Calculated properties

We ran rev-vdW-DF2 on the transition state for diffusion of C into the N-terminated ε-TaN(10-11) surface (1.2 C atoms per nm², between the lowest-energy surface and subsurface (depth ≤ 2.15 Å) sites) and found that its maximum host-atom displacement is 1.33 Å and its energy cost of distorting the host lattice is 3.55 eV.
We ran r2SCAN on an O atom (bonded to 2 Ga and 1 Zn; 2.42 Å from the defect) at an O vacancy with one H 2.4 Å away (charge -1; as H on metal; the missing O was bonded to 2 Ga and 1 Zn; the metals nearest to the vacant site are Ga at 1.5 Å, Zn at 1.7 Å, Ga at 2.1 Å, Ga at 2.6 Å and Ga at 2.9 Å) in Ga-Zn-O in the amorphous phase (Ga:Zn at. ratio 5:1) (remark: not checked against measurements; a learned potential made the glass; metals trap two of the electrons; without the cell's charged background, about 0.2 eV higher per unit of positive charge; with the core hole its sign may differ) and found that its initial-state ΔBE(O 1s) vs. the O mean in the defect-free film is -0.10 eV and its defect-induced initial-state shift in the O 1s binding energy of the same atom is 0.14 eV.
When the removal of one surface atom as SiF(g) on hexagonal 4H-SiC(11-20), initially bare, with F adsorbed at 1.9 per nm² (cell area 1.07 nm²) is calculated with RPBE//r²SCAN+rVV10 (remark: not checked against measurements; an upper bound), the E_removal (easiest site found, any ligands from the surface) is 4.68 eV.
We ran LAK on r²SCAN geometries on GaAlAs2 (P-4m2) with Si on 6.25% of the Al sites (6.8×10²⁰ cm⁻³) (ordered alloy, periodic array of neutral dopants, at the undoped r2SCAN lattice, no spin-orbit coupling) (remark: the same calculation in HSE06 missed its lab check) and found that its Moss–Burstein shift from rigid-band filling of the pure host to the same electron concentration is 0.254 eV, its Drude effective mass of the dopant-free host with as many conduction electrons, modelled with rigid bands is 0.354 m_0 and its unscreened plasma energy of the undoped host in the rigid-band approximation at the same electron concentration is 1.63 eV.